Calculations on the (110) surface of TiNbRu2 [P4/mmm] (10.8 Å film) with GAM yield a work function of 4.21 eV.
Calculations on As at the Se position (site 2 of 9) in a sheet of HfSn4SSe9 (1 in every 18 substituted) with optB86b-vdW (remark: doubtful: it includes the strain energy of another functional's geometry) yield a substitution energy of 2.02 eV.
Calculations on the neutral Ca vacancy in CaLaPd2As2 [P-3m1, trigonal] (24 atoms per supercell) with r2SCAN+SOC yield a density of states within about 0.4 eV of the Fermi level of 0.474 states/eV per atom.
With vdW-DF2, we obtain for Mn at the Ti position in MgTi2O4 [Fd-3m, cubic] (with 6.25% manganese) a net spin moment of the cell of 13.52 μB and a largest spin moment on one atom of 4.249 μB.
Calculations on MgCu2SiTe3S [Pc, monoclinic] with HSE06 yield an energy of mixing from MgCu2SiS4 and MgCu2SiTe4 in the Pmn21 structure of 29.54 meV/atom.
With PET-OMAD-S (machine-learned potential), we obtain for ordered AlIn1.5Ga0.5NAs2 [Cm, monoclinic] (remark: doubtful: the cell and its end members may not have kept one structure) an energy of mixing from In5GaN2As4 and Al5GaN2As4 in the Cm structure of 63.76 meV/atom.
With HSEsol, we obtain for Cr23C6 [Fm-3m, cubic] a density of states within about 0.4 eV of the Fermi level of 0.485 states/eV per atom.
Calculations on ordered Cd0.75Hg0.25Se0.5Te0.5 [Pm, monoclinic] with r2SCAN yield a lattice constant a of 7.780 Å, a lattice constant b of 4.502 Å and a lattice constant c of 7.788 Å.
With PBEsol, we obtain for MgPbS2 (100) [C2/m, monoclinic] (22.5 Å thick layer) an electron affinity of 3.20 eV.
With PBEsol, we obtain for the (110) surface of SrMgLaIn [F-43m] (8.4 Å film) a work function of 3.27 eV.
Calculations on Y at the La position in LaZnAl [P4/nmm, tetragonal] (with 25% yttrium) with r2SCAN yield a density of states within about 0.4 eV of the Fermi level of 0.738 states/eV per atom.
With PBEsol, we obtain for Ta at the Sc position in MgScRhIn3 [Pmma, orthorhombic] (1 in every 4 substituted) a density of states within about 0.4 eV of the Fermi level of 0.454 states/eV per atom.